Computed values

Formula; Case; Theory; Remark; Result
aqueous cleavage of the Si-Si bond of SiH2(NH2)-SiH3 (a cluster model of silicon-rich nitride) by water; pure water, 3 explicit water molecules added, via the associative pathway; DLPNO-CCSD(T)/CBS//B3LYP-D4 plus ωB97M-V/SMD solvation; "this method missed its lab check; in ωB97M-V/SMD it lies below a neighboring minimum, so is no barrier from that side"; TS3 free energy referenced to the free reactants (H transfer, 25 °C) 57.9 kJ mol⁻¹
transition state of the gas-phase protolysis Ni(CH2CHCH2)Cp + (CH3)3CNH2 → Ni((CH3)3CNH)Cp + CH3CHCH2; on the triplet surface; ωB97X-D3(BJ); -; "imaginary-mode wavenumber (magnitude) 1435 cm^-1; Hirshfeld charge of the first reactant fragment 0.01 e; sum of atomic spin populations over the first reactant 1.87"